Computed values

Compound; Space group; Case; expt.; Functional; Remark; Result
Bi₅Sb₃; R3m; Pb substituting for Sb, 1/12 substitution; -; PBE+D3(BJ); doubtful; substitution energy 0.36 eV
IrAl₃(112̄0) slab; P6₃/mmc; 4.3 Å thick layer; -; DFT-PBE; -; near-Fermi-level density of states (DOS, window half-width ≈ 0.2 eV) 0.340 states/eV per atom
Ti₂CoPtSi₂; P2₁/m; -; -; DFT-PBEsol; -; atomic volume 13.6 Å^3/atom
In₂SbBi; P4mm; 2D form, thickness of 2 layers; -; PBE+D3(BJ); -; "mean NN distance 3.046 Å; separation of the outermost nuclei along the surface normal 28.09 Å; average layer spacing d_avg 14.66 Å"
niobium diarsenide (NbAs₂); I4/mmm; neutral missing Nb atom, supercell of 27 atoms, under niobium-rich conditions; -; DFT (LDA); doubtful: it includes the strain energy of another functional's geometry; defect formation enthalpy ΔHf 2.36 eV
LaMn₂Si₂(101) slab; I4/mmm; 3.8 Å thick layer; -; DFT-PBE; -; "mean NN distance 2.497 Å; film thickness t from the outermost nuclear positions 2.796 Å; shortest nearest-neighbor distance 2.347 Å"
Hf₂ZrTaO₈; Amm2; neutral missing O atom (site 6 of 6), 24-atom simulation cell; -; DFT-r2SCAN; doubtful; near-Fermi-level density of states (DOS, window half-width ≈ 0.4 eV) 0.211 states/eV per atom
Mg₂CdHg₃Te₆; C2; -; -; PBE+D3(BJ); doubtful: it includes the strain energy of another functional's geometry; energy of mixing ΔE_mix (reference states: MgHg₂Te₃ and MgCd₂Te₃, both in space group I4̄m2) 0.942 meV per atom
PtAl; -; slab model of the (001) surface, roughly 7 Å in thickness, outermost Al sites occupied by Ge; -; LDA (VWN); -; near-Fermi-level density of states (DOS, window half-width ≈ 0.2 eV) 0.383 states/eV per atom
2H-lead(II) iodide; -; 2D form, 1-layer-thick film; -; r2SCAN+D3(BJ); -; electron affinity 3.68 eV
Mo₂SSe₃; Pmn2₁; 2D form, 1-layer-thick film; -; DFT (LDA); doubtful; valence band maximum below the vacuum level 5.89 eV
Ge₂BiSbS₅; Cm; -; -; DFT-r2SCAN; -; "crystallographic density Dx 4.711 g cm⁻³; mean NN distance 2.467 Å; lattice parameter a 12.39 Å; unit cell dimension b 5.517 Å; c-axis length 8.692 Å; lattice angle β of the conventional cell 131.0 degrees"
InAlPAs(112̄0) slab; R3m; 10.2 Å thick layer; -; DFT-r2SCAN; -; valence band maximum below the vacuum level 5.46 eV
wurtzite lithium bromide; P6₃mc; neutral missing Li atom, supercell of 36 atoms, under lithium-rich conditions; -; optB88-vdW; doubtful: it includes the strain energy of another functional's geometry; defect formation enthalpy ΔHf 4.53 eV
Pt3Pd2Ni3Si4; Pm; -; -; SevenNet-0 (machine-learned potential); doubtful: it relaxed to a cell whose proportions differ from the given one's by over 8%; atomic volume 13.5 Å^3/atom
WMoAl₁₀; P312; Si substituting for Al (site 5 of 5), 1/30 substitution; -; DFT-PBEsol; doubtful: it includes the strain energy of another functional's geometry; substitution energy 0.05 eV
Hf₂Pt₂Se₃S₅; -; 2D form; -; DFT (LDA); doubtful: it includes the strain energy of another functional's geometry; E_mix (reference: HfPtSe₄ and HfPtS₄ sheets of the same type) -19.67 meV per atom
germanium-I(110) slab; -; slab thickness 10.2 Å, H-passivated; -; DFT-r2SCAN; -; calculated smallest direct gap 1.204 eV
HfSSe; P2/m; 2D form, thickness of 2 layers; -; DFT-PBEsol; -; valence band maximum below the vacuum level 5.72 eV
NbWCN(112̄0) slab; P3m1; 7.3 Å thick layer; -; DFT (LDA); doubtful: it includes the strain energy of another functional's geometry; γ_surf 3.84 J/m²
YGa₂(112̄0) slab; P6/mmm; 10.6 Å thick layer; -; SevenNet-0 (machine-learned potential); -; γ_surf 1.07 J/m²
Li₂NbBiO₆; R3; -; -; GW (G0W0 from PBEsol); -; calculated electronic band gap 2.61 eV
indium (In); P6₃/mmc; (101̄0) face, 11.4 Å thick layer; In (I4/mmm): mean surface energy = 0.63 J/m² (generally measured just below the melting point); PW91; doubtful: it includes the strain energy of another functional's geometry; γ_surf 0.28 J/m²
Al3Ni; Pm-3m; (111) surface, 11.1 Å film; -; r2SCAN+rVV10; -; near-Fermi-level density of states (DOS, window half-width ≈ 0.2 eV) 0.353 states/eV per atom
Sc₄InN₅(110) slab; I4/mmm; 6.8 Å thick layer; -; r2SCAN+D3(BJ)-ATM; -; electron affinity 2.56 eV
GeSi3C3Sn; P3m1; neutral Si vacancy (site 1 of 3), 32-atom cell, from the pure elements; -; DFT-r2SCAN; -; defect formation enthalpy ΔHf 3.95 eV
Ba₂IrO₄; I4/mmm; neutral missing O atom (next to 2 Ir), 35-atom cell, chemical potentials of the pure elements; -; r2SCAN+D3(BJ)-ATM; -; defect formation enthalpy ΔHf 3.53 eV
HfZr₃Si₄S₄; I4mm; neutral missing Zr atom (site 2 of 2), 24-atom cell, chemical potentials of the pure elements; -; PET-MAD-S 1.6 (machine-learned potential); -; defect formation enthalpy ΔHf 4.51 eV
As2Te3; C2/m; sheet, 1 layer; -; PBE+D3(BJ); -; "mean NN distance 2.731 Å; separation of the outermost nuclei along the surface normal 6.082 Å; lattice parameter a 3.984 Å; unit cell dimension b 9.909 Å"
Ti4Al2CN; P-3m1; (10-10) surface, 10.4 Å film; -; DFT (LDA); -; vacuum work function 3.69 eV
ZrSnS₂Te₂; P3m1; -; -; PBE+D3(BJ); -; near-Fermi-level density of states (DOS, window half-width ≈ 0.4 eV) 0.297 states/eV per atom
WSSe; Pm; 2D form, thickness of 3 layers; -; r2SCAN+D3(BJ)-ATM; doubtful; valence band maximum below the vacuum level 4.45 eV